Relaxed structures from a DFT study of P on C's site at the Si core of the 90° Shockley partial in SiC (F-43m)

They can include metastable forms and reference structures, such as a clean host or a free molecule. Learned potentials proposed many of the starting structures, and made any amorphous part.

The defect in the dipole's cell (C287PSi288, charge +1), relaxed in r2SCAN:
576
Lattice="15.0888 -15.1411 0.0158 16.9147 15.1411 -0.0209 0 0 12.3218" pbc="T T T"
Si 17.449 -12.275 0.014
C 12.054 -10.415 0.011
Si 13.836 -9.777 0.01
C 8.45 -7.897 0.026
C 13.824 -7.882 0.007
Si 15.61 -7.253 0.006
Si 10.247 -7.247 0.007
C 15.648 -5.362 0.006
C 20.928 -5.382 0.005
Si 22.7 -4.788 0.022
Si 6.592 -4.704 0.023
Si 12.102 -4.716 0.005
Si 17.436 -4.733 0.003
C 22.753 -2.903 0.023
C 27.84 -2.918 0.007
C 6.515 -2.803 0.048
C 12.221 -2.824 0.013
C 17.544 -2.845 0.002
Si 2.827 -2.19 0.033
Si 14.055 -2.195 0.008
C 2.595 -0.303 0.038
C 14.306 -0.312 0.007
Si 0.793 0.327 0.008
Si 6.048 0.393 0.037
C 16.283 2.212 -0.001
C 27.266 2.155 0.006
Si 18.084 2.841 -0.005
Si 29.04 2.829 -0.006
Si 12.829 2.901 0
C 18.154 4.733 0.001
C 23.551 4.677 0.03
C 12.867 4.765 0.005
Si 25.355 5.318 0.009
Si 14.63 5.378 0.003
Si 19.95 5.351 0.005
C 9.34 7.242 -0.003
C 14.634 7.254 0.006
C 19.965 7.252 0.002
Si 11.103 7.852 0.019
Si 16.396 7.886 0
Si 21.753 7.88 0.009
C 11.079 9.713 0.047
C 16.357 9.772 -0.004
C 21.726 9.787 -0.002
Si 12.823 10.354 0.005
Si 18.116 10.406 -0.005
C 18.003 12.296 -0.008
Si 14.462 12.907 -0.017
Si 10.924 0.504 0.137
Si 23.545 2.75 0.066
Si 24.521 -2.327 0.169
C 25.055 -0.503 0.605
Si 8.818 0.509 1.163
C 26.587 -0.496 1.316
C 9.411 -2.731 1.448
C 13.049 -12.935 1.547
C 14.737 -10.404 1.549
C 20.029 -10.361 1.531
Si 16.504 -9.767 1.548
C 11.133 -7.887 1.549
C 16.491 -7.882 1.545
C 21.775 -7.881 1.537
Si 12.934 -7.254 1.549
Si 23.546 -7.293 1.55
Si 18.262 -7.249 1.543
C 12.972 -5.353 1.549
C 18.294 -5.369 1.543
C 7.551 -5.299 1.549
Si 20.069 -4.754 1.545
Si 9.371 -4.662 1.51
Si 14.779 -4.729 1.547
C 20.153 -2.871 1.539
Si 16.707 -2.204 1.541
Si 11.35 -2.147 1.529
C 22.174 -0.384 1.489
C 16.944 -0.318 1.527
Si 18.768 0.31 1.499
Si 30.163 0.313 1.513
C 3.258 2.235 1.533
C 13.65 2.221 1.541
C 18.964 2.199 1.529
C 8.45 2.319 1.464
Si 20.798 2.802 1.534
Si 4.978 2.915 1.52
Si 10.203 2.95 1.524
Si 15.429 2.851 1.54
C 15.496 4.737 1.542
C 20.848 4.708 1.543
C 26.246 4.66 1.542
C 10.22 4.796 1.538
Si 6.696 5.405 1.507
Si 11.99 5.382 1.544
Si 17.275 5.367 1.541
C 17.289 7.259 1.541
C 22.668 7.251 1.55
Si 13.745 7.872 1.547
Si 19.068 7.889 1.541
C 13.709 9.748 1.549
C 19.036 9.788 1.536
Si 15.455 10.394 1.537
Si 20.812 10.431 1.538
C 15.358 12.279 1.526
Si 17.088 12.932 1.529
C 16.875 14.823 1.521
Si 14.809 -12.292 1.551
Si 11.132 -9.807 1.553
Si 7.546 -7.238 1.562
C 23.541 -5.447 1.559
Si 25.29 -4.84 1.625
C 3.814 -2.808 1.558
C 14.891 -2.837 1.551
Si 21.926 -2.275 1.554
Si 26.96 -2.332 1.555
Si 5.603 -2.139 1.599
C 5.332 -0.251 1.62
C 11.762 -0.296 1.589
Si 13.509 0.331 1.56
Si 3.469 0.352 1.567
Si 26.269 2.722 1.553
Si 22.655 5.324 1.568
C 11.987 7.243 1.556
C 25.26 -2.997 1.714
C 24.385 2.104 1.657
Si 23.921 0.228 1.869
C 9.093 -0.274 2.893
Si 8.605 -2.099 3.021
C 29.27 -0.337 3.011
Si 21.344 0.266 3.019
Si 27.396 0.261 2.963
Si 7.579 2.952 3.014
C 7.58 4.803 3.042
C 15.711 -12.923 3.089
Si 17.459 -12.281 3.093
C 12.051 -10.423 3.089
C 17.393 -10.399 3.087
Si 13.833 -9.782 3.087
Si 19.147 -9.755 3.081
C 8.444 -7.886 3.096
C 13.825 -7.887 3.086
C 19.131 -7.885 3.082
Si 15.61 -7.255 3.085
Si 20.895 -7.273 3.08
Si 10.239 -7.233 3.084
C 15.65 -5.366 3.084
C 20.904 -5.417 3.085
C 10.259 -5.301 3.071
Si 22.67 -4.847 3.092
Si 12.087 -4.704 3.087
Si 17.437 -4.735 3.083
Si 6.651 -4.64 3.094
C 22.676 -3.022 3.089
C 27.84 -2.906 3.102
C 12.171 -2.805 3.096
C 17.544 -2.849 3.08
C 6.646 -2.669 3.093
Si 2.85 -2.193 3.088
Si 14.036 -2.189 3.09
Si 19.332 -2.225 3.077
C 2.614 -0.303 3.087
C 14.304 -0.307 3.111
C 19.552 -0.337 3.056
Si 0.811 0.327 3.071
Si 16.113 0.324 3.085
Si 10.87 0.351 3.091
C 11.017 2.239 3.059
C 16.289 2.212 3.077
C 21.661 2.155 3.096
C 27.243 2.16 3.065
C 5.821 2.358 3.068
Si 18.09 2.84 3.073
Si 29.029 2.818 3.061
Si 12.793 2.857 3.076
C 12.847 4.735 3.083
C 18.16 4.735 3.078
C 23.547 4.679 3.129
Si 25.354 5.322 3.087
Si 9.343 5.401 3.073
Si 14.619 5.363 3.082
Si 19.957 5.356 3.082
C 14.627 7.244 3.085
C 9.337 7.252 3.082
C 19.976 7.264 3.08
Si 11.106 7.847 3.102
Si 16.393 7.881 3.081
Si 21.769 7.903 3.085
C 11.088 9.698 3.129
C 16.355 9.77 3.076
C 21.76 9.831 3.075
Si 12.822 10.357 3.094
Si 18.115 10.407 3.074
C 18.013 12.297 3.064
Si 14.453 12.916 3.056
Si 6.01 0.512 3.218
Si 23.534 2.753 3.185
Si 24.356 -2.351 3.267
C 23.845 -0.517 3.731
Si 8.107 0.516 4.25
C 22.307 -0.505 4.405
C 26.731 -0.383 4.548
C 8.44 2.323 4.55
C 13.034 -12.938 4.622
Si 14.802 -12.298 4.627
C 14.733 -10.408 4.628
C 20.027 -10.358 4.63
Si 11.15 -9.784 4.628
Si 16.501 -9.77 4.626
C 11.143 -7.874 4.621
C 16.488 -7.885 4.626
C 21.777 -7.879 4.621
Si 18.259 -7.253 4.623
Si 23.546 -7.283 4.637
Si 7.545 -7.239 4.635
Si 12.939 -7.249 4.624
C 12.977 -5.353 4.619
C 18.289 -5.376 4.624
C 23.543 -5.43 4.644
C 7.551 -5.303 4.632
Si 20.063 -4.768 4.623
Si 9.368 -4.664 4.622
Si 14.783 -4.729 4.622
C 20.139 -2.894 4.621
C 3.796 -2.828 4.619
C 14.898 -2.841 4.62
C 9.404 -2.732 4.619
Si 21.909 -2.331 4.612
Si 26.955 -2.275 4.632
Si 11.307 -2.15 4.648
Si 16.71 -2.204 4.619
Si 5.566 -2.14 4.597
C 16.947 -0.319 4.619
Si 3.407 0.343 4.644
Si 13.448 0.343 4.646
Si 18.749 0.314 4.602
Si 30.142 0.31 4.569
C 3.251 2.234 4.622
C 13.64 2.223 4.62
C 18.952 2.204 4.616
Si 15.428 2.848 4.616
Si 20.778 2.816 4.62
Si 26.339 2.801 4.636
Si 4.975 2.92 4.618
Si 10.198 2.905 4.597
C 15.494 4.735 4.621
C 20.841 4.719 4.627
C 26.282 4.705 4.619
C 10.216 4.769 4.608
Si 22.648 5.335 4.648
Si 6.698 5.404 4.593
Si 11.985 5.372 4.626
Si 17.275 5.364 4.619
C 11.986 7.235 4.638
C 17.288 7.255 4.62
C 22.665 7.258 4.63
Si 13.745 7.866 4.627
Si 19.066 7.884 4.619
C 13.712 9.74 4.627
C 19.032 9.781 4.613
Si 15.455 10.395 4.615
Si 20.806 10.422 4.61
C 15.357 12.285 4.6
Si 17.089 12.933 4.597
C 16.877 14.825 4.581
Si 25.299 -4.828 4.683
C 25.275 -2.977 4.74
C 5.155 -0.278 4.679
C 11.583 -0.268 4.692
C 24.558 2.138 4.741
Si 24.987 0.254 4.954
C 7.819 -0.276 5.972
Si 21.516 0.256 6.048
C 10.278 -5.33 6.147
C 6.515 -2.804 6.125
C 12.223 -2.824 6.147
Si 2.828 -2.191 6.15
Si 8.323 -2.123 6.085
C 19.639 -0.34 6.102
C 29.356 -0.34 6.126
Si 27.563 0.261 6.082
C 21.692 2.155 6.137
C 5.874 2.272 6.141
Si 7.591 2.944 6.1
C 7.579 4.795 6.128
Si 9.346 5.391 6.147
C 18.004 12.296 6.138
Si 14.462 12.907 6.143
C 15.702 -12.923 6.169
Si 17.449 -12.276 6.169
C 12.054 -10.415 6.171
C 17.391 -10.392 6.167
Si 13.836 -9.777 6.17
Si 19.145 -9.739 6.163
C 8.45 -7.897 6.168
C 13.824 -7.882 6.167
C 19.137 -7.868 6.164
Si 15.61 -7.253 6.166
Si 20.906 -7.254 6.162
Si 10.247 -7.247 6.161
C 15.648 -5.362 6.165
C 20.928 -5.382 6.167
Si 22.7 -4.788 6.183
Si 6.593 -4.705 6.162
Si 12.102 -4.717 6.158
Si 17.436 -4.733 6.164
C 22.753 -2.903 6.185
C 27.84 -2.918 6.168
C 17.544 -2.845 6.161
Si 14.056 -2.195 6.156
Si 19.342 -2.222 6.152
C 2.595 -0.304 6.186
C 14.307 -0.312 6.16
Si 0.793 0.327 6.16
Si 16.105 0.324 6.15
Si 6.044 0.391 6.163
C 16.283 2.212 6.158
C 27.267 2.155 6.166
C 11.078 2.351 6.152
Si 23.545 2.75 6.225
Si 18.084 2.841 6.155
Si 29.04 2.829 6.154
Si 12.831 2.903 6.16
C 18.154 4.733 6.161
C 23.55 4.677 6.188
C 12.869 4.766 6.166
Si 25.355 5.318 6.161
Si 14.631 5.378 6.163
Si 19.95 5.35 6.165
C 9.34 7.243 6.157
C 14.634 7.255 6.166
C 19.965 7.252 6.163
Si 11.103 7.852 6.18
Si 16.396 7.886 6.16
Si 21.753 7.879 6.166
C 11.079 9.713 6.208
C 16.357 9.773 6.156
C 21.726 9.787 6.155
Si 12.823 10.354 6.166
Si 18.116 10.406 6.151
Si 24.521 -2.327 6.331
Si 10.93 0.507 6.292
C 25.055 -0.503 6.766
Si 8.834 0.521 7.316
Si 5.468 -2.077 7.538
C 26.588 -0.495 7.477
C 9.473 -2.73 7.582
C 22.173 -0.385 7.65
C 8.454 2.323 7.625
C 13.049 -12.935 7.707
Si 14.808 -12.292 7.71
C 14.736 -10.404 7.709
C 20.029 -10.366 7.692
Si 11.132 -9.807 7.712
Si 16.503 -9.766 7.707
C 11.132 -7.887 7.707
C 16.491 -7.882 7.706
C 21.775 -7.882 7.699
Si 7.554 -7.269 7.705
Si 12.933 -7.254 7.708
Si 23.546 -7.294 7.711
Si 18.262 -7.249 7.705
C 12.971 -5.351 7.707
C 18.294 -5.369 7.704
C 23.541 -5.447 7.72
C 7.563 -5.335 7.686
Si 20.069 -4.754 7.706
Si 9.388 -4.67 7.668
Si 14.78 -4.728 7.706
C 20.152 -2.87 7.701
C 3.768 -2.818 7.694
C 14.89 -2.835 7.707
Si 21.926 -2.275 7.714
Si 26.961 -2.331 7.716
Si 16.707 -2.203 7.7
Si 11.399 -2.145 7.668
C 11.778 -0.29 7.745
C 16.944 -0.317 7.686
C 5.287 -0.219 7.743
Si 13.522 0.335 7.716
Si 18.768 0.309 7.658
Si 30.165 0.313 7.672
Si 3.445 0.368 7.715
C 3.249 2.243 7.692
C 13.656 2.225 7.701
C 18.964 2.198 7.689
Si 26.268 2.721 7.712
Si 20.797 2.799 7.694
Si 4.977 2.908 7.677
Si 15.433 2.852 7.7
Si 10.208 2.955 7.684
C 15.497 4.738 7.703
C 20.846 4.705 7.703
C 26.245 4.661 7.699
C 10.221 4.799 7.699
Si 22.654 5.315 7.727
Si 6.696 5.404 7.668
Si 11.992 5.384 7.705
Si 17.275 5.366 7.701
C 11.988 7.244 7.717
C 22.667 7.242 7.709
C 17.287 7.258 7.702
Si 13.746 7.873 7.708
Si 19.064 7.885 7.7
C 13.71 9.749 7.71
C 19.033 9.784 7.697
Si 15.456 10.395 7.697
Si 20.807 10.418 7.686
C 15.361 12.28 7.685
Si 17.093 12.933 7.683
C 16.879 14.824 7.679
Si 25.29 -4.84 7.786
C 24.385 2.103 7.817
C 25.261 -2.997 7.876
Si 23.92 0.227 8.03
C 9.156 -0.22 9.059
Si 27.397 0.262 9.124
C 15.708 -12.922 9.25
C 12.05 -10.422 9.25
C 17.391 -10.395 9.248
Si 13.833 -9.781 9.248
Si 19.147 -9.756 9.242
C 13.824 -7.886 9.247
C 19.131 -7.887 9.243
Si 15.609 -7.254 9.246
Si 20.895 -7.273 9.241
Si 10.242 -7.239 9.245
C 15.649 -5.365 9.245
C 20.904 -5.417 9.246
C 10.265 -5.304 9.232
Si 12.095 -4.704 9.247
Si 17.436 -4.734 9.244
C 17.541 -2.848 9.241
Si 2.839 -2.182 9.25
Si 19.331 -2.225 9.238
Si 8.89 -2.026 9.178
C 2.614 -0.295 9.25
C 19.55 -0.337 9.217
C 29.273 -0.337 9.172
Si 0.807 0.329 9.232
Si 16.116 0.325 9.246
Si 21.343 0.265 9.18
C 16.29 2.212 9.239
C 27.242 2.161 9.226
C 5.82 2.341 9.229
C 11.033 2.256 9.221
Si 18.09 2.837 9.234
Si 29.029 2.818 9.222
Si 7.578 2.948 9.173
Si 12.806 2.867 9.237
C 12.851 4.742 9.244
C 18.157 4.731 9.239
C 7.578 4.8 9.203
Si 19.952 5.346 9.243
Si 25.355 5.315 9.248
Si 9.342 5.4 9.234
Si 14.622 5.366 9.243
C 14.628 7.246 9.246
C 9.337 7.251 9.243
C 19.966 7.251 9.241
Si 16.393 7.882 9.242
Si 21.755 7.868 9.246
C 16.356 9.77 9.238
C 21.74 9.795 9.237
Si 18.115 10.406 9.235
C 18.013 12.298 9.225
Si 14.456 12.916 9.217
Si 17.454 -12.274 9.253
C 8.445 -7.895 9.257
Si 6.654 -4.859 9.256
Si 22.669 -4.847 9.253
C 22.676 -3.022 9.25
C 27.843 -2.905 9.263
C 12.185 -2.802 9.256
P 6.699 -2.618 9.26
Si 14.046 -2.187 9.251
C 14.309 -0.304 9.272
Si 10.918 0.383 9.254
C 21.66 2.153 9.257
Si 23.534 2.75 9.347
C 23.547 4.675 9.29
Si 11.106 7.846 9.263
C 11.089 9.698 9.29
Si 12.823 10.357 9.255
Si 24.356 -2.351 9.428
Si 5.997 0.489 9.372
C 23.845 -0.517 9.892
Si 8.111 0.508 10.41
C 22.307 -0.505 10.566
C 26.732 -0.383 10.709
Si 30.143 0.31 10.732
C 8.436 2.317 10.708
C 16.88 14.826 10.746
C 13.034 -12.938 10.784
Si 14.802 -12.297 10.789
C 14.732 -10.407 10.79
C 20.028 -10.363 10.79
Si 11.15 -9.785 10.791
Si 16.501 -9.769 10.789
C 11.142 -7.874 10.785
C 16.488 -7.885 10.787
C 21.777 -7.88 10.781
Si 7.554 -7.271 10.814
Si 18.259 -7.253 10.783
Si 23.546 -7.284 10.798
Si 12.939 -7.249 10.786
C 12.977 -5.351 10.784
C 18.289 -5.375 10.785
C 23.543 -5.43 10.805
C 7.564 -5.341 10.817
Si 20.062 -4.768 10.784
Si 25.299 -4.828 10.844
Si 9.386 -4.673 10.786
Si 14.783 -4.728 10.786
C 20.138 -2.894 10.782
C 3.752 -2.834 10.806
C 14.896 -2.84 10.787
C 9.463 -2.73 10.805
Si 21.908 -2.331 10.772
Si 26.955 -2.275 10.793
Si 16.709 -2.204 10.783
Si 11.353 -2.148 10.831
C 16.946 -0.318 10.783
Si 13.459 0.345 10.812
Si 18.749 0.313 10.764
Si 3.385 0.363 10.817
C 3.243 2.244 10.784
C 13.644 2.226 10.783
C 18.952 2.203 10.778
Si 15.43 2.849 10.779
Si 20.777 2.814 10.783
Si 26.339 2.801 10.799
Si 4.974 2.914 10.781
Si 10.197 2.905 10.759
C 15.495 4.736 10.782
C 20.839 4.715 10.789
C 26.28 4.706 10.784
C 10.214 4.768 10.77
Si 22.647 5.327 10.812
Si 6.698 5.403 10.754
Si 11.985 5.372 10.787
Si 17.275 5.363 10.781
C 11.985 7.235 10.799
C 22.664 7.248 10.793
C 17.286 7.254 10.781
Si 13.745 7.867 10.788
Si 19.063 7.88 10.782
C 13.712 9.74 10.789
C 19.03 9.778 10.774
Si 15.455 10.395 10.777
Si 20.802 10.411 10.784
C 15.36 12.285 10.763
Si 17.094 12.934 10.764
C 25.276 -2.977 10.9
C 11.602 -0.262 10.858
C 5.129 -0.236 10.876
C 24.557 2.138 10.902
Si 5.433 -2.072 10.983
Si 24.987 0.254 11.115
C 7.818 -0.281 12.119
Si 21.517 0.256 12.21
Si 27.563 0.261 12.243
C 15.703 -12.923 12.333
C 17.392 -10.392 12.33
Si 19.146 -9.739 12.323
C 19.137 -7.868 12.324
Si 20.906 -7.254 12.322
C 10.278 -5.329 12.316
Si 19.342 -2.222 12.314
Si 8.324 -2.126 12.264
C 19.639 -0.34 12.264
C 29.356 -0.34 12.288
Si 16.104 0.324 12.315
C 21.692 2.155 12.299
C 5.874 2.273 12.311
C 11.074 2.348 12.314
Si 7.591 2.942 12.263
C 7.58 4.793 12.288
Si 9.345 5.39 12.309
